Computed values

We ran harmonic transition-state theory on r²SCAN+rVV10//rev-vdW-DF2 on the reaction Mo((CH3)3CN)2Cl2* + Si(CH3)3* → Mo((CH3)3CN)2Cl* + SiCl(CH3)3* on Mo(110) (remark: the same calculation in rev-vdW-DF2 missed its lab check on barriers) and found that its 200 °C forward rate constant per site at unit coverages, log10(k/s⁻¹) is -9.9, its 300 °C forward rate constant per site at unit coverages, log10(k/s⁻¹) is -5.7, its 400 °C forward rate constant per site at unit coverages, log10(k/s⁻¹) is -2.7 and its log10 of the reverse rate constant in s⁻¹ at 300 °C, per site at unit coverages is 7.0.

We ran harmonic transition-state theory on rev-vdW-DF2 on the reaction Ru(cymene)(chd)* → Ru(cymene)* + chd* on Ru(10-15) (chd: 1,3-cyclohexadiene, cymene: p-cymene) (remark: this method missed its lab check on barriers) and found that its base-10 logarithm of the forward reaction rate constant in s⁻¹ at 200 °C is 8.1, its base-10 logarithm of the forward reaction rate constant in s⁻¹ at 300 °C is 9.1, its base-10 logarithm of the forward reaction rate constant in s⁻¹ at 400 °C is 9.8, its log10 of the reverse rate constant in s⁻¹ at 300 °C, per site at unit coverages is 2.4 and its log10 of the reactive uptake coefficient per gas-surface collision at T = 300 °C is 0.0.